K3NbSe4 [Pnma], N_Se, site 4c at 0.19 0.25 0.76; r2SCAN+rVV10 with HSE06 band edges (remark: further charges may be stable); unpaired electron number in the q = 0 state: 1; unpaired electron number in the q = -1 state: 0.00
InAlP2 [P-4m2], Ce on In's site; r2SCAN with HSE06 band edges; unpaired electron number in the q = +1 state: 0.00; unpaired electron number in the q = 0 state: 1
GaAlTe2 [P-6m2], Te vacancy, site 2i at 2/3 1/3 0.14; r2SCAN+rVV10 with HSE06 band edges (remark: further charges may be stable); unpaired electron number in the q = 0 state: 0.00; unpaired electron number in the q = -1 state: 1
CaSc2O4 [Cmcm], Ca vacancy; r2SCAN with HSE06 band edges; unpaired electron number in the q = +4 state: 0.00; unpaired electron number in the q = +2 state: 0.00; unpaired electron number in the q = +1 state: 1; unpaired electron number in the q = 0 state: 0.00; unpaired electron number in the q = -1 state: 1; unpaired electron number in the q = -2 state: 0.00